First-principles data

When (tert-butyl)phosphine adsorbed on SiOCH model surface of methylated a-SiO2 (2.8 Si-CH3/nm², 1.4 OH/nm²) (slab cell with a surface area of 1.45 nm²) is calculated with r2SCAN+rVV10 (remark: one patch of a glass that a learned potential made; the slab may have a lower form), the minimum P(molecule)–H(surface) distance is 2.28 Å and the Bader charge of the adsorbate is 0.07 e.

We ran r2SCAN+rVV10 on (tert-butyl)phosphine adsorbed on amorphous Si2N2O with 1.7 NH2, 3.4 OH and 3.4 NH per nm² (1.18 nm² cell) (remark: one patch of a glass that a learned potential made; the slab has a lower form) and found that its minimum P(molecule)–H(surface) distance is 2.73 Å and its Bader charge of the adsorbate is 0.03 e.